{"compound": "Si replacing Rh at the coincidence interface of RhAl(110) with O-terminated α-quartz SiO2(0001)", "system": "1 solute per 1.25 nm², 10:6 surface unit cell match, twist angle 0°, SiO2 strain 0.9% and -1.1%", "method": "DFT (r2SCAN)", "remark": "not checked against measurements; an idealized interface, with no sites tried inside the SiO2; the partner has distorted; the conductor would break within itself first; the fracture surfaces are metastable; the bare oxygen-rich face may have a lower form", "free-surface segregation energy from a substitutional site in bulk RhAl (negative if bound) (solute on the RhAl fracture surface) [eV]": -5.17}